DFT results

We ran WC on TiNiSi2 (Pmmm) (on the lattice of TiPtSi2) and found that its total magnetic moment per atom is 0.0 μ_B/atom.
When TiMoIrO9 (P4mm) is calculated with optB88-vdW+U, the total magnetic moment per atom is 0.1 μ_B/atom.